ordered Ba₀.₅Sr₀.₅Cu₂O₂ (space group No. 119) was studied in PBEsol, where its highest phonon frequency at q = 0 for the cell used in the calculation equals 597.7 cm-1 and its E_mix (ref. SrCu₂O₂ and BaCu₂O₂, both I41/amd) equals 9.002 meV per atom.

Within PBEsol, M'-LuTaO4 (space group P2/c) is found to have a highest phonon frequency at q = 0 for the cell used in the calculation of 810.4 cm-1.

Al1 Ga2 O6 Sc1 (space group No. 8) was studied in PBEsol, where its highest phonon frequency at q = 0 for the cell used in the calculation equals 751.5 cm-1 and its E_mix (ref. ScGa₃O₆ and ScAl₃O₆, both Cm) equals -6.261 meV per atom.

Within rigid-ion Morse (force field), Ge2 O12 Si1 Sn3 (space group No. 3) is found to have a highest phonon frequency at q = 0 for the cell used in the calculation of 1010 cm-1.

Within MACE-MPA-0 (machine-learned potential), Mg1 O4 Si1 Zn1 (space group No. 12) is found to have a highest phonon frequency at q = 0 for the cell used in the calculation of 901.4 cm-1.

Within PET-MAD-S 1.6 (machine-learned potential), Br3 I3 K2 Li3 Tl1 (space group No. 8) is found to have a highest phonon frequency at q = 0 for the cell used in the calculation of 233.1 cm-1.

Within PBEsol, ordered Sr₁.₅Ca₀.₅PbTiO₆ (space group No. 81) is found to have a highest phonon frequency at q = 0 for the cell used in the calculation of 735.9 cm-1.

Within GFN1-xTB (tight binding), ordered Si₀.₁₂₅Ge₀.₈₇₅ (space group No. 215) is found to have a highest phonon frequency at q = 0 for the cell used in the calculation of 305.4 cm-1 and a ΔE_mix vs. Fd3̄m Ge and Fd3̄m Si of -19.14 meV per atom.

Within SevenNet-0 (machine-learned potential), LiBiBa6N2 (space group P-6m2) is found to have a highest phonon frequency at q = 0 for the cell used in the calculation of 304.1 cm-1 and an E_mix (ref. LiBa₃N and BiBa₃N, both P63/mmc) of -19.13 meV per atom.

Within revPBE+D3(BJ), ordered CdSe₀.₂₅S₀.₇₅ (space group No. 215) is found to have a highest phonon frequency at q = 0 for the cell used in the calculation of 282.4 cm-1 and an E_mix (ref. CdSe and CdS, both F4̄3m) of 4.161 meV per atom.

Within PET-OMAD-S (machine-learned potential), Ga2 In1 Sn3 (space group No. 119) is found to have a highest phonon frequency at q = 0 for the cell used in the calculation of 161.1 cm-1.

BaSrHfSnO6 (space group I-4) was studied in MACE-MPA-0 (machine-learned potential), where its highest phonon frequency at q = 0 for the cell used in the calculation equals 730.3 cm-1.